Task: estimate the r2SCAN result for Cu3Se2Te2Ti (No. 35).
Answer: imaginary part of the interband dielectric function at 0.5 eV 7.9, imaginary part of the interband dielectric function at 0.75 eV 4.6, imaginary part of the interband dielectric function at 1 eV 3.4, imaginary part of the interband dielectric function at 1.25 eV 3.0, imaginary part of the interband dielectric function at 1.5 eV 2.3 and imaginary part of the interband dielectric function at 2 eV 1.8

Q: What does r2SCAN give for Ga3Nb2Ru (No. 194)?
A: The imaginary part of the interband dielectric function at 0.5 eV is 66, the imaginary part of the interband dielectric function at 0.75 eV is 51, the imaginary part of the interband dielectric function at 1 eV is 34, the imaginary part of the interband dielectric function at 1.25 eV is 28, the imaginary part of the interband dielectric function at 1.5 eV is 27 and the imaginary part of the interband dielectric function at 2 eV is 21.